DFT results

Crystal, Space group, Theory, G_Hill [GPa], Young's modulus (Voigt–Reuss–Hill average) [GPa], c11 [GPa], c12 [GPa], c13 [GPa], c33 [GPa]
tetragonal Ca-Sc-Pt-Al compound CaScPt2Al, "I-4m2, #119", PET-OMAD-S (machine-learned potential), 25.09, 69.43, 111.0, 90.53, 82.90, 176.4